[PET-OMAD-S+D3(BJ) (machine-learned potential)] Li₄BaBiSb in P2/m: transverse sound velocity vt of the polycrystalline aggregate = 2.139 km s⁻¹, θD^el = 247.4 K
[PET-MAD-S 1.6 (machine-learned potential)] Pd₈SeS in P-4: transverse sound velocity vt of the polycrystalline aggregate = 1.930 km s⁻¹, θD^el = 260.2 K
[DFT (PBEsol)] (110)-oriented B2 potassium fluoride surface, 6.7 Å thick film: EA = 0.74 eV
[DFT-LDA] 16H polytype of cadmium iodide in P6₃mc, ultrathin sheet, 1L: ionization potential = 6.41 eV
[HSE06 hybrid DFT] (110)-oriented Ru₄Ni surface in Immm, 8.6 Å thick film: N(E) within ~0.2 eV of EF = 0.932 states/eV per atom
[HSEsol] (11-20)-oriented Cd₃Hg₂Se₅ surface in R3m, 8.6 Å thick film: ionization potential = 6.08 eV
[DFT (PBEsol)] Ca₂SF₂, (11-20) slab, about 10 Å thick, orientation given in the ordered crystal's axes, with zinc in place of the outermost calcium: EA = 3.96 eV
[DFT (PBEsol)] half-Heusler MgPdSb, Sn_Sb, 5% Sn-doped: N(E) within ~0.4 eV of EF = 0.390 states/eV per atom